trigonal ZrSn2S2Se4 (P3m1), Pb dopant on a Sn site (next to 3 S and 3 Se), site fraction 1/8
functional: HSE06+D3(BJ)
remark: doubtful: it includes the strain energy of another functional's geometry
substitution energy: 1.41 eV

tetragonal SrZn4Si3 (P4/mmm), Zr dopant on a Sr site, site fraction 1/4
functional: r2SCAN+SOC
substitution energy: 2.23 eV

orthorhombic ordered Ga0.4Al0.6N (Imm2), Ge dopant on a Ga site, site fraction 1/10
functional: r2SCAN+D3(BJ)-ATM
remark: doubtful: it includes the strain energy of another functional's geometry
substitution energy: 2.85 eV

La4AgGa (P4/mcc), Ba substituting for La, 1 in 16
functional: DFT-PBEsol
substitution energy: 0.56 eV

A15 Ta3Au, Zr dopant on a Ta site, site fraction 1/24
functional: DFT (r2SCAN)
substitution energy: -0.34 eV

monoclinic HPbSeBr (C2/m), I dopant on a Br site, site fraction 1/6
functional: DFT (r2SCAN)
remark: doubtful: it includes the strain energy of another functional's geometry
substitution energy: 0.44 eV

B20 RuGe (P213), Si dopant on a Ru site, site fraction 1/16
functional: r2SCAN+D3(BJ)
substitution energy: 1.94 eV

CsKPdH4 (I-4m2), Ba substituting for Cs, 1 in 4
functional: DFT-PBEsol
substitution energy: -0.79 eV